Simulation summary

Formula  Symmetry  Method  Remark  Energy of formation [eV per atom]
Al₆GaPAs₆  No. 44  r2SCAN  doubtful: it includes the strain energy of another functional's geometry  -0.6